First-principles data

Q: What does r2SCAN+rVV10 give for orthorhombic Rb$_{2}$Ag$_{2}$HfTe$_{4}$ in C222?
A: The electron DOS effective mass is 0.57 m_e, the N$_{C}$ (300 K) is 1.1e+19 per cm³, the spacing of the two lowest CBs is 0.54 eV, the m$_{h}$* is 0.74 m_e, the hole density-of-states effective mass is 0.78 m_e and the effective density of states in the valence band at 300 K is 1.7e+19 per cm³.